First-principles data

With PET-MAD-S 1.6 (machine-learned potential), we obtain for AgIn₆Sn (P4/mmm) (remark: doubtful: it relaxed to a cell whose proportions differ from the given one's by over 8%) a lowest zone-center optical phonon frequency (negative if imaginary) of -26.57 1/cm.
Calculations on Hf₆ZnAl₅ (Cmmm) with PET-OMat-S (machine-learned potential) yield a lowest zone-center optical phonon frequency (negative if imaginary) of 63.82 1/cm.
With PET-OMAD-S+D3(BJ) (machine-learned potential), we obtain for C₃₀H₃₆Br₂N₂O₄ (P1̄) (pressurized to 1.5 GPa) a lowest zone-center optical phonon frequency (negative if imaginary) of 36.03 1/cm.
Calculations on Hg3S2Te (P63mc) with DFT (PBEsol) yield a lowest zone-center optical phonon frequency (negative if imaginary) of 10.83 1/cm.
With PET-MAD-S 1.6 (machine-learned potential), we obtain for Cd₂LaRh (Cmcm) a lowest zone-center optical phonon frequency (negative if imaginary) of 61.54 1/cm.
Calculations on C₂₀H₁₄N₂O₈ (P1̄) (pressurized to 4 GPa) with SevenNet-l3i5+D3(BJ) (machine-learned potential) yield a lowest zone-center optical phonon frequency (negative if imaginary) of 68.21 1/cm.
Calculations on C₆H₂₈N₆S₆Sn₂ (P1̄) with DFT (PBEsol) yield a lowest zone-center optical phonon frequency (negative if imaginary) of 36.89 1/cm, an ε_∞ (isotropic average) of 3.504 and a direction-averaged n(0) of 1.872.
With SevenNet-l3i5 (machine-learned potential), we obtain for TaNbWMo (F4̄3m) a lowest zone-center optical phonon frequency (negative if imaginary) of 114.9 1/cm.
With WC, we obtain for BaTiV₂O₈ (P3̄m1) a lowest zone-center optical phonon frequency (negative if imaginary) of -54.27 1/cm.
With PET-OMat-S (machine-learned potential), we obtain for Co₅Pd₃ (Pmm2) a lowest zone-center optical phonon frequency (negative if imaginary) of 64.53 1/cm.
With SevenNet-0 (machine-learned potential), we obtain for Y₄SnPTe₂ (P2/m) a lowest zone-center optical phonon frequency (negative if imaginary) of 52.74 1/cm.
Calculations on RaCaScNbO₆ (F4̄3m) with PET-MAD-S 1.6 (machine-learned potential) yield a lowest zone-center optical phonon frequency (negative if imaginary) of -160.5 1/cm.